Computed values

SOGGA predicts that a neutral Zr vacancy (site 3 of 5) in Zr12InAl3 (space group P4/mmm) (32-atom cell, from the pure elements) (remark: doubtful: it includes the strain energy of another functional's geometry) has a ΔE_f of 2.49 eV.

rev-vdW-DF2 predicts that the Nb-Cu-Al compound Nb2CuAl3 (space group P6_3/mmc, No. 194) has an electronic DOS in a window of about ±0.4 eV centered on the Fermi energy of 0.367 states/eV per atom.

r²SCAN+rVV10 predicts that neutral H at an interstitial site in nickel gold telluride NiAuTe4 (space group P2/m, No. 10) (24-atom cell, from the pure elements) has a ΔE_f of 0.61 eV.

DFT-r2SCAN gives a neutral Zn vacancy (4-fold site) in yttrium zinc phosphide YZn3P3 (space group P6_3/mmc, No. 194) (42-atom cell) a calculated energy of the lowest unoccupied state relative to the highest occupied state of 0.000 eV.

DFT-PBEsol gives the Cu-Al compound Cu2Al (space group P-3m1, No. 164) a V/N of 12.3 Å3/atom.

HSEsol gives the titanium tantalum nickel silicide TiTaNi2Si2 (space group Amm2, No. 38) an electronic DOS in a window of about ±0.4 eV centered on the Fermi energy of 0.431 states/eV per atom.

DFT-r2SCAN gives a neutral Sr vacancy (next to 4 Rh and 4 Si) in Sr2Rh2GeSi (space group P4mm) (24-atom cell, from the pure elements) a ΔE_f of 2.59 eV.

DFT (LDA) gives a (10-10)-oriented surface of Ni-In-Ga compound Ni2InGa2 (space group P-3m1, No. 164) (11.0 Å film) a calculated band gap of 0.00 eV.

optB86b-vdW predicts that the GaAl2P2Sb(010) surface (space group Cm, No. 8) (6.0 Å film) (remark: doubtful: it includes the strain energy of another functional's geometry) has a surface energy per unit area of 0.90 J m⁻².

DFT-PBEsol gives neutral antisite Ga on the P sublattice (site 2 of 2) in Ga4NP2As (space group Pm, No. 6) (32-atom cell, from the pure elements) (remark: doubtful: it includes the strain energy of another functional's geometry) a ΔE_f of 2.24 eV.

HISS gives LaCoGe2 (space group Cmcm) an electronic DOS in a window of about ±0.2 eV centered on the Fermi energy of 0.359 states/eV per atom.

HSE06+D3(BJ) gives a sheet of LiZnCl3 (space group Cmc21) (3 layers) a valence band maximum below the vacuum level of 8.72 eV.

DFT-HSE06 predicts that Al replacing Zn in Hf-Ir-Zn compound HfIr2Zn (space group Fm-3m, No. 225) (1 in 8) (remark: doubtful) has a substitution energy of -0.99 eV.

DFT-PBEsol predicts that SnSiGe2 (space group Imm2, No. 44) has an E_f of 0.08 eV/atom.

DFT-HSE06 predicts that a (001) film of ZrIn2 (about 14 Å thick) has a work function φ of 3.84 eV.

DFT-r2SCAN gives Rb2CrF5 (space group P4/mmm) a lattice constant a of 6.221 Å and a length of lattice vector c of 3.874 Å.

DFT-HSE06 predicts that N replacing O in lithium strontium niobium oxide Li3SrNb4O12 (space group Im-3, No. 204) (1 in 24) has a substitution energy of 3.09 eV.

DFT-r2SCAN gives Hf2Te3Se5 (space group Pm, No. 6) a B_0 of 36 GPa.

PBEsol+DMFT gives Fe2GeSi (space group P4/mmm, No. 123) a maximum long-time d-shell magnetic moment in the paramagnetic phase of 0.123 μ_B, a largest instantaneous d-shell magnetic moment of 1.610 μ_B and a quasiparticle mass enhancement factor m*/m_b of 1.266.

DFT-r2SCAN predicts that a slab cut parallel to the (10-10) plane of Ca-Ag-In compound CaAg2In (about 8 Å thick (on the ordered crystal's own axes), with Cu for the outermost Ag) has a calculated band gap of 0.00 eV.

optB88-vdW predicts that the zirconium manganese gallium germanide ZrMn6GaGe5 (space group P-6m2, No. 187) has an electronic DOS in a window of about ±0.4 eV centered on the Fermi energy of 0.634 states/eV per atom, an electron spin polarization in an energy window around E_F of 21.34 % and a largest local spin magnetic moment μ_spin of 2.044 μ_B.

optB88-vdW predicts that Na replacing Ta (site 1 of 2) in triclinic BiTaO4 (1 in 4) has a calculated energy of the lowest unoccupied state relative to the highest occupied state of 1.403 eV.

DFT-PBEsol predicts that beta′-TiCu4 has an electronic DOS in a window of about ±0.4 eV centered on the Fermi energy of 0.555 states/eV per atom.

BEEF-vdW predicts that a neutral Mn vacancy (next to 12 Mn) in Mn-Fe compound Mn7Fe (space group Fm-3m, No. 225) (32-atom cell, Fe-rich) (remark: doubtful: it includes the strain energy of another functional's geometry) has a ΔE_f of 1.88 eV.

DFT-r2SCAN predicts that Si replacing Al (4-fold site) in Ba-Sr-Al-Sn compound Ba3Sr2Al5Sn (space group P-6m2, No. 187) (1 in 20) has an electronic DOS in a window of about ±0.4 eV centered on the Fermi energy of 0.367 states/eV per atom.

DFT-PBEsol gives a neutral Hf vacancy in Sc-Hf-Co compound ScHfCo2 (space group P4/mmm, No. 123) (32-atom cell) an electronic DOS in a window of about ±0.4 eV centered on the Fermi energy of 0.624 states/eV per atom, an electron spin polarization in an energy window around E_F of 13.98 %, a total spin magnetic moment of the cell of 5.117 μ_B and a largest local spin magnetic moment μ_spin of 0.532 μ_B.

r²SCAN+SOC predicts that a (100)-oriented surface of cesium gallium selenide CsGaSe2 (space group C2/c, No. 15) (10.5 Å film) has an E_vac − E_CBM of 2.44 eV.

DFT-r2SCAN gives the (100) surface of RhNi3 (space group I4/mmm) (7.1 Å film) a work function φ of 4.88 eV.

DFT-r2SCAN predicts that a neutral Si vacancy (5-fold site) in CeOsSi3 (space group I4mm) (25-atom cell) has a mean outward relaxation of the nearest neighbours around the defect of 0.131 Å and a maximum host-atom displacement of 0.216 Å.

HISS gives a (001)-oriented surface of Ag-In-Sn compound Ag5In2Sn2 (space group P-1, No. 2) (11.2 Å film) (remark: doubtful: it includes the strain energy of another functional's geometry) a surface energy per unit area of 0.66 J m⁻².

HISS+SOC gives neutral Li at an interstitial site in Ga3Al5N7As (space group Cm, No. 8) (32-atom cell) (remark: doubtful: the cell may not be fully relaxed) an electronic DOS in a window of about ±0.4 eV centered on the Fermi energy of 0.083 states/eV per atom.

DFT-r2SCAN gives a neutral In vacancy (site 2 of 3) in Co-In compound CoIn6 (space group P4/mmm, No. 123) (28-atom cell, In-rich) a ΔE_f of 0.17 eV.